Simulation summary

At the r2SCAN+rVV10 level, a surface O atom (bonded to H and Si, and to Hf of the adsorbate; level with the adsorbate-free surface's top heavy atom) beside the adsorbed product of the step O-Hf(OMe)3* + H2S → O-Hf(OMe)2(SH)* + MeOH (earlier: Hf(OMe)4 monomer binds at O-H and loses OMe as MeOH) on α-cristobalite SiO2(101) with 4.9 single silanols per nm² (coverage 0.61 per nm²) (remark: the product may have lower forms) shows a bond length d(O-H) of 0.97 angstrom, a bond length d(O-Si) of 1.67 angstrom and a bond length between surface O and adsorbate Hf of 2.41 angstrom.

At the RPBE//rev-vdW-DF2 level, H abstraction from NH₃* by Me-amd* yielding NH₂* and HMe-amd* on the (101̄5) surface of ruthenium (HMe-amd: N,N'-dimethylacetamidine, Me-amd: N,N'-dimethylacetamidinate) (remark: not checked against measurements) shows a ΔEr (each adsorbed species calculated separately) of 0.11 eV.

At the DFT-r2SCAN level, a Ga atom (bonded to 4 O; 3.86 Å from the defect) at interstitial H (charge -1; as a hydroxyl; nearest metals Ga at 2.4 Å, Ga at 2.5 Å, Zn at 2.5 Å, Zn at 3.2 Å and In at 3.4 Å) in amorphous InGaZnO4 of low density (4.75 g/cm³) (remark: not checked against measurements; a learned potential made the glass; metals trap two of the electrons, and in HSE06 such forms are almost never as stable as charge +1; includes a lasting rearrangement of the glass; without the cell's charged background, about 0.2 eV higher per unit of positive charge; with the core hole its sign may differ) shows a Ga 1s BE shift (initial state only) vs. mean Ga BE of the defect-free film of 0.50 eV and an initial-state contribution to the Ga 1s binding energy shift, referenced to the same atom with no defect present of 0.32 eV.

At the r2SCAN+rVV10 level, rearranged bare monoclinic HfO₂(001) after adsorption of 8.5 HF/nm² (1.05 nm^2 surface supercell) (remark: a rebuilt layer, which a real surface needn't reach) shows a mean Bader charge of added F bonded to 2 Hf of -0.78 e and an average F–Hf bond length of added F bonded to 2 Hf of 2.131 angstrom.

According to r2SCAN+rVV10//rev-vdW-DF2, N(CH₃)₂* + CH₃OH* → HN(CH₃)₂* + CH₃O* on Mo(111) (remark: the same calculation in rev-vdW-DF2 missed its lab check) has an Ea relative to separately adsorbed reactants of 0.40 eV.

At the optB88-vdW//rev-vdW-DF2 level, the reaction Cu(hfac)* → Cu(CF3C(O)CC(CF3)O)* + H* on Al-terminated θ-CuAl2(001) (hfac: hexafluoroacetylacetonate) (remark: this method puts whole depositions too far uphill) shows a ΔEr (each adsorbed species calculated separately) of 0.91 eV.

According to r2SCAN+rVV10 with PBEsol's Born charges and ε∞, RP Ba₂ZrO₄ (film with 0% biaxial strain in the (001) plane, I4/mmm symmetry, ideal Ruddlesden-Popper frame with a ≤ b, single-domain state at constant strain and 0 K) (remark: not checked against measurements; functionals give different space groups) has a large-signal εr (E ⊥ film plane, ±1 MV/cm) of 19.7, an induced out-of-plane polarisation at a field of 1 MV/cm of 1.65 μC/cm2 and a stored energy density U (E = 1 MV/cm, out of plane) of 0.83 J/cm³.

According to DFT-HSE06, tetragonal P42/nmc HfO₂ co-doped with Sc on 3.12% of cation sites and F on 1.56% of anion sites (zero pressure, one Hf₃₁ScO₆₃F SQS) (remark: not checked against measurements; the tetragonal cell is distorted, and is tetragonal only on average) has a shortest axis of the pseudocubic unit cell of 5.069 angstrom, a length of the middle pseudocubic axis of 5.093 angstrom and a largest pseudocubic lattice parameter of 5.203 angstrom.

According to DFT-HSE06, Cr at an interstitial site (Crᵢ) in h-boron nitride (remark: a lower state may be missing; this method missed its lab check on levels) has a ZPL (e⁻ capture at q = +2) of 4.03 eV, a lattice reorganization energy λ (e⁻ capture, initial q = +2) of 0.77 eV, a mean phonon energy ħω for electron capture at q = +2 of 91 meV, a classical energy barrier to non-radiative electron capture by the defect in charge state +2 of 3.46 eV, an emission peak energy for radiative electron capture in charge state +2 of 3.26 eV and a FWHM at 300 K of the luminescence from electron capture by a centre of charge +2 of 0.64 eV.

According to PBEsol on HSE06 geometries, a missing O atom (VO) in rutile titanium(IV) oxide (charge +1, spin 1/2, about Cs symmetry, nucleus: Ti with 6 O at 1.87 to 2.02 Å, 2.82 Å from the atom with the most spin) (remark: hardly checked against measurements for such a metal; the defect's images may have set the spin's place; much of the isotropic part may be the PAW potential's error; its structure isn't quite that of the measured centre; the orbital term is left out, and may be large) has an isotropic hyperfine parameter a for ⁴⁷Ti of 4.62 MHz.

At the r2SCAN+rVV10 level, a free-standing (110) slab of tetragonal (P42/nmc) ZrO₂ with 6 cation layers (orientation given for a 3.6 × 3.6 × 5.2 Å bulk cell, each surface carrying 1 adsorbed NH₃ per 26 Å²) (remark: not checked against measurements; it may have no barrier to the lower form; sensitive to the arrangement of H; only metastable) shows an out-of-plane distance between metal-ion layers 1 and 2, numbered from the termination with the higher vacuum level of 2.565 angstrom, an out-of-plane distance between metal-ion layers 2 and 3, numbered from the termination with the higher vacuum level of 2.546 angstrom, an out-of-plane distance between metal-ion layers 3 and 4, numbered from the termination with the higher vacuum level of 2.546 angstrom, an out-of-plane distance between metal-ion layers 4 and 5, numbered from the termination with the higher vacuum level of 2.566 angstrom and an out-of-plane distance between metal-ion layers 5 and 6, numbered from the termination with the higher vacuum level of 2.527 angstrom.

According to rev-vdW-DF2, Al(N(CH₃)₂)2Cp adsorbed on the Al/Sc-terminated Al₃Sc(111) surface (remark: this method missed its lab check) has a ΔEf (reference: Al(N(CH₃)₂)2Cp gas) of -2.16 eV and a reaction energy to form it from solid aluminum and gaseous CH₄, NH₃ and H₂ of 7.07 eV.

At the HSE06 on r2SCAN+rVV10 geometries level, non-polar orthorhombic (Pbcn) HfO2 with Sn on 6.25% of the cation sites and uncompensated vacancies on 3.12% of the O sites (stress-free, one quasi-random Hf30Sn2O62 cell) (remark: not checked against measurements) shows a calculated band gap (counting any defect levels) of 4.3 eV.

According to LC-ωPBE-D3(BJ)/SMD//B3LYP-D4, hydrolysis of the Si–O bond in the SiO₂ cluster model Si(OSiH₃)₃-OH by H2O in aqueous solution (microsolvated by 3 additional waters, in pure water, associative channel) (remark: this method missed its lab check) has an activation free energy at 25 °C (largest rise from the reactants or any earlier minimum) of 81.0 kJ mol⁻¹ and a log10 of the Eyring rate constant per bond (s⁻¹) in pure water at 25 °C of -1.4.

At the DFT-HSE06 level, Ti on Si's site in β-Si3N4 (space group P63/m) (neutral) (remark: its small supercell probably lowers the symmetry) shows a d_Ti–N (4 nearest N) of 1.87 angstrom and a longitudinal force constant ΦL(Ti–N) for the 4 N atoms nearest to Ti of 16.8 eV/Å².

At the DFT-PBEsol level, polar o-phase ZrO₂ (Pca2_1) doped with Sc on 6.25% of cation sites, with 1.56% of the O sites vacant for charge compensation and a further 3.12% vacant uncompensated (0 GPa, Zr₃₀Sc₂O₆₁ quasirandom supercell, single configuration, single domain, 1-axis on the long axis, 3-axis on the polarization vector as defined from cubic fluorite) (remark: not checked against measurements) shows an elastic tensor component C44 of 73 GPa, an elastic tensor component C55 of 76 GPa and an elastic tensor component C66 of 104 GPa.

According to transition-state theory on rev-vdW-DF2//r2SCAN+rVV10, the reaction Hf(OtBu)4 → HfC16H36O4(H)* (in which the surface's O-H bond parts, with what it took from the surface in brackets; Hf(OtBu)4 = tetrakis(tert-butoxo)hafnium) on amorphous MoO₃ with 4.1 OH/nm² (model of the native oxide on Mo) (surface cell area 1.46 nm², p = 10 Pa) (remark: this method missed its lab check on sticking probabilities; no saddle was found; one patch of a glass that a learned potential made; the product can fall back, so it assumes a further step that takes 1 s) has a base-10 logarithm of the per-site net rate in s⁻¹ at 150 °C, assuming no competing reactions of 3.9, a base-10 logarithm of the per-site net rate in s⁻¹ at 250 °C, assuming no competing reactions of 0.2, a base-10 logarithm of the per-site net rate in s⁻¹ at 350 °C, assuming no competing reactions of -2.6 and a base-10 logarithm of the per-site net rate in s⁻¹ at 450 °C, assuming no competing reactions of -4.7.

According to transition-state theory on rev-vdW-DF2//r2SCAN+rVV10, the reaction SiCl2(g) + Cl* → SiCl3* (insertion in a surface bond) at a surface Si atom on Cl-terminated Si(001)-(2×1) with a subsurface C neighbour (one atom, just below the reaction site) (periodic surface cell, 2.36 nm²) (remark: not checked against measurements) has a log10 r (r in s⁻¹ per free site), from the gas phase at 1 Torr and 400 °C of 0.1, a log10 r (r in s⁻¹ per free site), from the gas phase at 1 Torr and 600 °C of 0.4, a log10 r (r in s⁻¹ per free site), from the gas phase at 1 Torr and 800 °C of 0.6, a log10 r (r in s⁻¹ per free site), from the gas phase at 1 Torr and 1000 °C of 0.7, a log10 of the rate coefficient in s⁻¹ for crossing the barrier out of the adsorbed state at 400 °C of 9.0 and a log10 of the rate coefficient in s⁻¹ for crossing the barrier out of the adsorbed state at 600 °C of 9.5.

At the transition-state theory on HSE06-D3(BJ)//r2SCAN+rVV10 level, the ligand transfer F* + Al(CH3)3 → CH3* + AlF(CH3)2, which hands CH3 to a top Al atom (originally bonded to 2 O and 2 F) on (0001) surface of fluorinated α-Al₂O₃, 10.2 F atoms/nm² (1.37 nm^2 surface supercell) (remark: r2SCAN+rVV10 missed its lab check on barriers; a higher saddle may lie on the way; the products lie above the transition state; the saddle may be that of another motion; the starting site has a lower form) shows a log10 of the unimolecular rate constant in s⁻¹ at 150 °C, adsorbed state to transition state of 10.6, a log10 of the unimolecular rate constant in s⁻¹ at 250 °C, adsorbed state to transition state of 11.0 and a log10 of the unimolecular rate constant in s⁻¹ at 350 °C, adsorbed state to transition state of 11.3.

At the DFT-r2SCAN level, Pbcn-phase Hf₀.₅Zr₀.₅O₂ with Al and Ta substituting 3.12% and 3.12% of the cations, respectively (zero pressure, one Hf₁₅Zr₁₅AlTaO₆₄ SQS) (remark: not checked against measurements) shows an energy relative to the polar o-phase (Pca2_1) of 22.2 meV per formula unit.

At the DFT-r2SCAN level, an O atom (bonded to 2 In and 1 Ga at 1.86 to 2.12 Å) (the higher in coupling of 2 such) in amorphous ternary oxide containing indium and gallium in a mole ratio of 2 to 1 (non-defective cell, melt-quench realization 2) (remark: such values missed their lab check; a learned potential made the glass) shows a ¹⁷O C_Q of 5.27 MHz and a quadrupole asymmetry parameter η of 0.47.

According to LAK on r2SCAN geometries, a Ga atom (bonded to 4 O at 1.83 to 1.89 Å) (the lower in coupling of 2 such) in amorphous In-Ga-Zn oxide (In:Ga:Zn = 1:2:1) (defect-free, quenched sample 4) (remark: such values missed their lab check; a learned potential made the glass) has a C_Q (e²qQ/h) of ⁷¹Ga of -16.0 MHz.

According to r2SCAN+rVV10, Si(OEt)4 adsorbed on hydroxylated hexagonal La2O3(0001), with 10.0 OH per nm² (0.83 intact molecules per nm²) (remark: one of several forms of this termination; the surface is metastable, as it has a lower form) has a shortest bond from adsorbate O to surface La of 2.98 angstrom, a shortest bond from adsorbate Si to surface O of 1.72 angstrom, a length of the shortest O-H···O H-bond, measured from the surface H atom to the acceptor of 1.85 angstrom, a maximum adsorption-induced Si–O bond length change of 0.164 angstrom and a maximum adsorption-induced C–O bond length change of -0.019 angstrom.

According to PBEsol on r2SCAN geometries, Ni on Si's site in TiSi2 (space group Fddd) (remark: not checked against measurements) has a solution energy of Ni relative to bulk Ni and bulk Si of 1.34 eV.

According to DFT-r2SCAN, La on Al's site in a stack of amorphous Al2O3 between Mo(110) electrodes (5.6 Å from the electrode's outer plane at interface 1, in the amorphous Al2O3, at a site bonded to 4 O, 8.9×10¹³ per cm²) (remark: one site in one model) has a defect-induced gain in Bader electrons of the electrode of -0.15, a Bader charge of the La atom of 2.14 e and a nearest-neighbour distance of the La atom (La–O) of 2.31 angstrom.

At the CCSD(T)//PBE0-D3(BJ) level, the gas-phase reaction MgF → Mg + F (remark: not checked against measurements) shows a bond dissociation enthalpy, ΔH_298 of 430.2 kJ mol⁻¹.

According to r2SCAN+rVV10, Ta(OMe)5 adsorbed on bare Cu(111) (coverage 0.67 per nm², intact) has a shortest bond from adsorbate Ta to surface Cu of 2.81 angstrom, a shortest bond from adsorbate O to surface Cu of 2.10 angstrom, a maximum adsorption-induced Ta–O bond length change of 0.094 angstrom and a maximum adsorption-induced C–O bond length change of 0.021 angstrom.

According to optB88-vdW//r2SCAN+rVV10, the reaction [C2H3O2]* + MoCl5 → Cl* + [C2H3O2]MoCl4* at a full inhibitor layer of acetic acid (bound by AcOH → C2H3O2* + ½ H2; 7.2 per nm²) on clean (111) surface of platinum (simulation cell cross-section 1.67 nm²) (remark: not checked against measurements; an unconfirmed saddle) has a transition-state energy referenced to the reactants at infinite separation of 1.32 eV.

According to PBE0-D3(BJ), the gas-phase reaction VFCl3 → VCl3 + F has a bond dissociation enthalpy, ΔH_298 of 428.5 kJ mol⁻¹ and a reaction entropy at 298 K and 1 bar of 133 J/(mol K).

According to DFT-r2SCAN, β-Ga₂O₃:In (C2/m, [In] = 6.3×10²⁰ cm⁻³, on 1.67% of Ga sites) (ordered neutral dopants, site CN = 6 (O neighbors), undoped-host lattice (r2SCAN), w/o SOC) (remark: not checked against measurements) has a host-core-aligned shift of the valence band maximum (VBM) with doping of -0.006 eV, a spectral weight PKm(k) of the valence band edge state of 99 %, an In-projected weight of the valence-band edge of 0.2 %, a CBM energy of the doped crystal relative to the pristine CBM, after alignment at the host cores of 0.006 eV, an unfolded weight at the conduction band edge Ec of 100 % and an In-projected weight of the conduction-band edge of 1.6 %.

According to HSE06 on r2SCAN geometries, an O atom (bonded to 2 In and 2 Zn; 2.71 Å from the defect) at interstitial H (charge -1; as H on metal; nearest metals In at 1.8 Å, In at 2.3 Å, Zn at 2.4 Å, Zn at 3.0 Å and Zn at 3.1 Å) in amorphous In-Ga-Zn-O (In:Ga:Zn = 2:1:1) (remark: such values missed their lab check; a learned potential made the glass; usually not the lowest form at this charge) has a ¹⁷O C_Q of 2.29 MHz.

According to HSE06 on r2SCAN+rVV10 geometries, polar Pca2₁ HfO₂ containing Gd on 12.5% of cation sites together with compensating O-site vacancies on 3.12% of O sites (zero external stress, single Hf₂₈Gd₄O₆₂ SQS cell, lowest-lying free (unconstrained) switching path found, 32-f.u. cell) (remark: not checked against measurements; the saddle is unconfirmed) has a ΔEsw (switching barrier) of 37.2 meV per formula unit.